Simulation summary

r2SCAN on r2SCAN+rVV10 geometries gives a surface Hf atom (bonded to 6 O, and to O of the adsorbate; 1.1 Å below the adsorbate-free surface's top heavy atom) beside intact adsorbed MeOH on clean (001)-oriented monoclinic HfO2 surface (coverage 0.95 per nm²) (remark: the surface is metastable, as it has a lower form; at best metastable, as a reacted form is lower) a Bader charge of Hf (ground state) of 2.60 e and a Bader charge of Hf (with the core hole, counting its charge) of 2.74 e.